{"compound": "a single Al adatom on Si(100)-(2×1), with one H on each dimer atom", "method": "transition-state theory on PBEsol with r2SCAN+rVV10's prefactor", "remark": "the same calculation in r2SCAN+rVV10 missed its lab check on barriers; only a scale, as the barrier is under 3 kT", "hopping rate per path in the easiest direction at 250 °C [s⁻¹]": 2.9e+11, "hopping rate per path in the easiest direction at 400 °C [s⁻¹]": 4.8e+11}
{"compound": "isolated Ti adatom on Ru(0001)", "method": "transition-state theory on RPBE with r2SCAN+rVV10's prefactor", "remark": "the same calculation in r2SCAN+rVV10 missed its lab check on barriers", "hopping rate per path in the easiest direction at 25 °C [s⁻¹]": 3.2e+06, "hopping rate per path in the easiest direction at 100 °C [s⁻¹]": 5.3e+07, "hopping rate per path in the easiest direction at 250 °C [s⁻¹]": 1.3e+09, "hopping rate per path in the easiest direction at 400 °C [s⁻¹]": 7.5e+09}